DFT results

the electron-induced heterolysis La(NH$_{2}$)$_{2}$ → La(NH$_{2}$)⁺ + NH$_{2}$⁻ in the gas phase was studied in ωB97M-V//ωB97X-D3(BJ) (remark: not checked against measurements), where its thermochemical onset at 0 K equals 8.40 eV. Within r²SCAN + T-matrix and Boltzmann transport, the point defect As$_{\mathrm{Zn}}$ in IGZO (ZnInGaO$_{4}$) [R3m, rhombohedral] (orientationally averaged, ordered configuration, +1 charge state, without scattering by free carriers) (remark: this method missed its lab check on dopants that give free carriers; the defect's scattering is probably a little low; the real, disordered material conducts heat much less well) is found to have a lattice thermal conductivity (LTC) with 1 × 10^17 defects/cm^3 at T = 300 K of 24.7 W/m-K, a κ$_{L}$ at 300 K with 1 × 10¹⁸ defects/cm³ of 24.6 W/m-K, a lattice thermal conductivity (LTC) with 1 × 10^19 defects/cm^3 at T = 300 K of 23.2 W/m-K, a κ$_{latt}$(300 K) at a defect concentration of 1×10²⁰ cm⁻³ of 17.6 W/m-K and a κ$_{ph}$ (T = 300 K, n$_{def}$ = 1 × 10²¹ cm⁻³) of 9.07 W/m-K. Within PBEsol, the band of the N-C stretch of CH3 bonded to N (mixed with the C-C stretch of CH3 bonded to C; the lower in wavenumber of 2 such; one mode per cell) at the reacting site after the step N-H* + Hf(NEtMe)4 → N-Hf(NEtMe)3* + HNEtMe on α-cristobalite SiO$_{2}$(101) at a coverage of 4.9 NH$_{2}$ nm⁻² (supercell cross-section 1.6 nm²) (remark: one of several forms of this termination; the product may have lower forms) is found to have an average bond length for the stretching mode of 1.450 angstrom. Within r²SCAN with spin–orbit coupling, CaTl$_{3}$ [Pm-3m, cubic] (after r2SCAN structural relaxation) is found to have an average Fermi velocity of 11.0 ×10⁵ m/s. Within r²SCAN-D4//ωB97X-D3(BJ), the gas-phase ion-pair formation e⁻ + Ru(dmbd)(CO)3 → Ru(dmbd)(CO)2⁻ + CO⁺ + e⁻ (dmbd: 2,3-dimethylbutadiene) (remark: not checked against measurements) is found to have a thermochemical onset at 0 K of 14.38 eV. Ethanol adsorbed on amorphous WO3 with 4.1 OH per nm² (a model of tungsten's native oxide) (1.46 nm² cell, gas at 10 Pa) was studied in transition-state theory on optB88-vdW//r²SCAN+rVV10 (remark: not checked against measurements; one patch of a glass that a learned potential made), where its log10 θ$_{mol}$,eq (fractional, non-reactive) at 250 °C equals -4.8. Within HSE06 ΔSCF on r²SCAN+rVV10 geometries, a Cl atom (in Cl3Hf; bonded to Hf, and to Al of the surface) of the adsorbed product of the step O-H* + HfCl4 → O-HfCl3* + HCl on a-Al$_{2}$O$_{3}$ (7.2 OH/nm²) (adsorption density 0.90 nm⁻²) (remark: not checked against measurements; one small patch, and a learned potential made the glass; the surface is metastable, as it has a lower form; the product may have lower forms) is found to have a Cl 2p3/2 binding energy shift relative to Cl bonded to Hf in gas-phase HfCl$_{4}$ of -2.53 eV. Pt$_{\mathrm{i}}$ migration in moly disilicide (MoSi$_{2}$) [I4/mmm, tetragonal] was studied in r2SCAN (remark: not checked against measurements), where its migration energy in the (001) plane equals 3.35 eV and its upper bound on the migration barrier for three-dimensional diffusion equals 4.01 eV. C on O's site next to N on O's site in beta-Ga2O3 [C2/m] (charge -1, on the O site with 3 Ga at 1.84 to 1.94 Å) was studied in r2SCAN (remark: such values missed their lab check, which had only other elements), where its initial-state Ga 2p core-level binding energy shift relative to the pristine crystal, averaged over 2 atoms at 2.3 Å from the defect center (lower value of 2 inequivalent site types at that distance) equals -0.74 eV, its initial-state Ga 2p core-level binding energy shift relative to the pristine crystal, averaged over 2 atoms at 2.3 Å from the defect center (higher value of 2 inequivalent site types at that distance) equals -0.41 eV, its initial-state Ga 2p ΔBE referenced to the defect-free host (1 atom, distance to defect center 2.4 Å, algebraic minimum over 2 nonequivalent sites at that distance) equals -0.59 eV and its Ga 2p BE(defective) − BE(pristine), initial state only, single atom, higher-valued of 2 kinds of site at 2.4 Å from the defect centre equals -0.31 eV. Within PBE0-D3(BJ)//ωB97X-D3(BJ), the gas-phase dissociation MoO2Cl(OH) → MoO2Cl + OH (remark: not checked against measurements) is found to have a bond dissociation energy at 0 K of 4.51 eV. the aqueous cleavage of the Si-N bond of Si(OH)2-NH in the ring Si(OH)2NH(SiH2NH)2 (a cluster model of silicon nitride) by HF with H3O⁺ (with 3 extra water molecules treated explicitly, 1 mol L⁻¹ preassembled etchant, via an associative pathway) was studied in LC-ωPBE-D3(BJ)/SMD//B3LYP-D4 (remark: this method missed its lab check), where its ΔG$_{RC}$ relative to isolated reactants (T = 25 °C) equals 6.1 kJ mol⁻¹, its G$_{rel}$ of the 1st TS (forming Si–F bond, 25 °C, zero at separated reactants) equals 23.3 kJ mol⁻¹, its relative free energy ΔG of the adduct IM1 at 25 °C (separated reactants taken as zero) equals -19.0 kJ mol⁻¹, its TS2 free energy referenced to the free reactants (H-transfer step, T = 25 °C) equals -16.1 kJ mol⁻¹, its Gibbs energy ΔG of the 2nd intermediate (addition complex) relative to the infinitely separated reactants at 25 °C equals -29.8 kJ mol⁻¹ and its Gibbs free energy of the product complex relative to the separated reactants at 25 °C equals -78.8 kJ mol⁻¹. Within r²SCAN+rVV10, polar orthorhombic (Pca21) ZrO2 with Al on 6.25% of the cation sites and compensating vacancies on 1.56% of the O sites ((111) film at +2% biaxial strain, one quasi-random Zr30Al2O63 cell, single domain, axis 1 the long one and 3 along the polarization as counted from fluorite) (remark: the polar phase is strongly distorted; functionals disagree widely) is found to have a clamped-ion term e33^(0) of 0.51 C/m² and an e33 − e33^(0), with e33^(0) the clamped-ion term of -1.91 C/m². Within PBE0-D3(BJ), the gas-phase reaction SiH(NMe2)3 + H2O → SiH(NMe2)2(OH) + HNMe2 (remark: not checked against measurements; the barrier from the reactants' complex may be much higher) is found to have a one-step activation enthalpy at 298 K relative to the separated reactants of 60.4 kJ mol⁻¹ and an entropy of activation at 298 K and 1 bar (elementary step, from separated reactants) of -160 J/(mol K). H at an interstitial site in amorphous In-Ga-Zn oxide (In:Ga:Zn = 2:1:3 at. ratio) (162-atom supercell, sample 3) was studied in r2SCAN (remark: a learned potential made the glass; the activation energy is too high, to judge by measurements), where its percolation threshold energy for long-range hopping above the most stable site, charge state +1 equals 1.18 eV. Within ωB97M-V//ωB97X-D3(BJ), the gas-phase dissociative electron attachment e⁻ + GeH2(CF3) → GeH2 + CF3⁻ (remark: not checked against measurements) is found to have a thermochemical onset at 0 K of 0.24 eV. Within r²SCAN on HSE06 geometries, the point defect V$_{\mathrm{Ge}}$ in zinc-blende SiGe [F-43m, cubic] (an ordered alloy, charge -3, spin 1/2, about C2v symmetry, nucleus: Si with 4 Ge at 2.40 to 2.43 Å, 4.32 Å from the atom with the most spin, mean of 4 alike) (remark: a lower, rearranged state exists; the state is in doubt) is found to have a N↑ − N↓ in the atom's Voronoi cell of 0.017 electrons. Within DD-RSH-CAM, the point defect C$_{\mathrm{Se}}$ in Ge$_{4}$Se$_{3}$S [P-1, triclinic] (chemically ordered alloy, 2i site, 3 Ge neighbors, mean bond length 2.57 Å) (remark: may be too deep; a less sure level) is found to have a trap level E$_{t}$ − E$_{v}$ (0/-1) of 0.17 eV and a trap depth E$_{c}$ − E$_{t}$ (0/-1) of 1.25 eV. gaseous Rh(dmae) (name: (2-dimethylaminoethoxo)rhodium) was studied in PBE0-D3(BJ)//ωB97X-D3(BJ) (remark: a ground state's spin is unsure), where its E$_{el}$(S = 1) − E$_{el}$(S = 0) equals 0.00 eV. An inhibitor layer of butylphosphonic acid (bound by BuPO3H2 + OH* → PC4H10O3* + H2O) on amorphous Ta2O5 with 4.7 OH per nm² (1.27 nm² cell) was studied in rev-vdW-DF2//r²SCAN+rVV10 (remark: r2SCAN+rVV10 missed its lab check on layers' densities and losses; one patch of a glass that a learned potential made; sensitive to the site; the slab has a lower form), where its coverage-dependent reaction energy per added molecule (0 to 0.8 molecules per nm²) equals -1.37 eV, its coverage-dependent reaction energy per added molecule (0.8 to 1.6 molecules per nm²) equals -1.22 eV, its coverage-dependent reaction energy per added molecule (1.6 to 2.4 molecules per nm²) equals -1.12 eV, its coverage-dependent reaction energy per added molecule (2.4 to 3.1 molecules per nm²) equals -0.82 eV, its coverage-dependent reaction energy per added molecule (3.1 to 3.9 molecules per nm²) equals -1.28 eV and its coverage-dependent reaction energy per added molecule (3.9 to 4.7 molecules per nm²) equals -0.61 eV. Within r²SCAN+rVV10//rev-vdW-DF2, the elementary step C$_{2}$H$_{2}$* → 2CH* on IrAl(110) (Al/Ir-terminated) (remark: the same calculation in rev-vdW-DF2 missed its lab check) is found to have a reaction barrier measured from the adsorbed reactant of 2.07 eV and a transition-state level on the energy profile, with the gas-phase reactant as zero of -1.03 eV. planar-constrained hexagonal h-GaN with 33.3% of the cations replaced by Sc (σ = 0, single SQS configuration, Ga$_{32}$Sc$_{16}$N$_{48}$) was studied in LDA, where its a-axis lattice parameter equals 3.423 angstrom and its lattice constant c equals 4.488 angstrom. gaseous SnMe2(NH2)⁺ (singlet, cation of: amidodimethyltin) was studied in ωB97X-D3(BJ), where its center-to-ligand Sn-C separation equals 2.097 angstrom, its Sn–N distance equals 1.936 angstrom, its θ(C–Sn–C) equals 131 degrees and its angle subtended at Sn by C and N equals 115 degrees. rutile TiO2 with 3 Si for Ti in 8 formula units (one quasi-random cell, stress-free, space group C2/m, the ideal rutile cell's axes a ≤ b) was studied in LDA (remark: the same calculation in r2SCAN+rVV10 missed its lab check; functionals give different space groups; undoped rutile TiO2 comes out much too soft), where its soft TO mode frequency for E ∥ a equals 171 1/cm, its soft-mode wavenumber along b equals 171 1/cm, its wavenumber of the soft transverse optical phonon polarised along c equals 261 1/cm, its relative contribution of the soft mode to the lattice dielectric constant along a equals 0.45, its soft-mode dielectric strength normalised to the sum over all polar phonons (E ∥ b) equals 0.45 and its Δε$_{soft}$/ε$_{ion}$ along c equals 0.18. atomic N adsorbed on bare TiN(111), ending in Ti (1.08/nm² coverage) was studied in vdW-DF2 (remark: the same calculation in r2SCAN+rVV10 missed its lab check), where its E$_{ads}$ (negative for stable adsorption) equals -7.88 eV and its E$_{ads}$ (vs. ½ N$_{2}$) equals -2.76 eV. cluster of 6 W atoms on Ti(0001) (most stable configuration found, no reaction with the surface) was studied in PBEsol (remark: the same calculation in r2SCAN+rVV10 missed its lab check; rests on an intact structure that is metastable against reacting with the surface; the program warned about an electronic state; the slab's magnetism may be an artefact), where its formation energy per atom with respect to bulk metal equals 1.35 eV, its E$_{bind}$ per atom, free-atom reference (positive = stable) equals 7.80 eV, its energy required to break up into separate 4- and 2-atom clusters on the surface equals 1.34 eV and its energy required to break up into separate 3- and 3-atom clusters on the surface equals 1.31 eV. the reaction CO2* → CO* + O* on Ru(0001) precovered with 9.8 CO per nm² (1.02 nm² cell) was studied in harmonic transition-state theory on rev-vdW-DF2 (remark: this method missed its lab check on clean surfaces' barriers; the barrier may be too high, as the path starts above the reactants' lowest state; any barrier to entering the layer is left out), where its log10 of the reactive sticking coefficient at 300 °C, neglecting site blocking by the layer equals -5.3. Within transition-state theory on ωB97M(2)//PBE0-D3(BJ), the gas-phase reaction V(NEt2)4 + H2O → V(NEt2)3(OH) + HNEt2 (remark: not checked against measurements; the barrier from the reactants' complex may be much higher) is found to have a log10 of the pseudo-first-order rate constant in s⁻¹ at 100 Pa of co-reactant and 200 °C of -1.6, a log10 of the pseudo-first-order rate constant in s⁻¹ at 100 Pa of co-reactant and 300 °C of -1.0 and a log10 of the pseudo-first-order rate constant in s⁻¹ at 100 Pa of co-reactant and 400 °C of -0.6. Within HSE06 on r²SCAN+rVV10 geometries, a 4-layer stack of WSi2N4 in AbBcBbA BcCaCcB CaAbAaC AbBcBbA stacking (stacking order: bottom → top, anions: uppercase) (remark: not checked against measurements) is found to have a valence band edge E$_{v}$ at the zone centre relative to the vacuum above the top surface of -5.161 eV, a projected weight of the highest-energy valence band state on layer 1 from the bottom of 90 %, a projected weight of the highest-energy valence band state on layer 2 from the bottom of 9 %, a projected weight of the highest-energy valence band state on layer 3 from the bottom of 0.00 %, a projected weight of the highest-energy valence band state on layer 4 from the bottom of 0.00 % and a CBM at K vs. vacuum (top surface) of -2.824 eV. gaseous Ru(NMe2) (name: (dimethylamido)ruthenium) was studied in binary-encounter-Bethe (BEB) theory on Hartree-Fock orbitals with an ωB97M-V threshold (remark: not checked against measurements; its ionization threshold is unsure; Hartree-Fock's electronic state may differ from DFT's), where its total EI cross section (50 eV) equals 14.3 Å², its total EI cross section (70 eV) equals 14.9 Å², its total EI cross section (100 eV) equals 14.5 Å², its total EI cross section (200 eV) equals 11.5 Å², its total EI cross section (500 eV) equals 6.83 Å² and its total EI cross section (1000 eV) equals 4.15 Å². Si-Si bond oxidation by Br$_{2}$ in water (silicon cluster model Si(SiH$_{3}$)$_{2}$(OH)-SiH$_{3}$) (one-step oxidation, [etchant] = 1 M, 3 extra explicit H2O) was studied in LC-ωPBE-D3(BJ)/SMD//B3LYP-D4 (remark: this method missed its lab check), where its Gibbs energy of the transition state relative to the separated reactants (2 Si-Br bonds form, Si-Si breaks and Br-Br breaks, 25 °C) equals 89.4 kJ/mol and its Gibbs free energy of the product complex relative to the separated reactants at 25 °C equals -316.5 kJ mol⁻¹. Within r²SCAN+rVV10 with HSE06 band edges, the point defect As$_{\mathrm{i}}$ in rhombohedral indium(II) selenide (remark: a lower state may be missing) is found to have a most positive stable charge of 1 e and a lowest thermodynamically stable charge state of -1 e. a trivalent silicon defect bonded to three Si atoms near the interface of Al$_{2}$O$_{3}$/SiO$_{2}$ on Si(001) (0.7 Å from the bottom SiO$_{2}$/Si(001) interface (interface 4), on the Si side) was studied in HSE06 (remark: one site in one model), where its net spin magnetic moment in charge state 0 equals 1 Bohr magnetons, its length of the shortest bond formed by the Si atom, with Si, in the 0 charge state equals 2.331 angstrom, its IAO charge of the Si atom, charge state 0 equals -0.04 e and its largest local magnetic moment by Hirshfeld analysis, on Si, charge state 0 equals 0.57 Bohr magnetons.